Computed values

crystal  space group  system  functional  distance from V to its farthest first-shell neighbor [angstrom]  out-of-plane strain normal to (001) [%]
VWN2  Pmn21  +1.5% biaxial strain in the (001) plane  r2SCAN  1.995  -1.629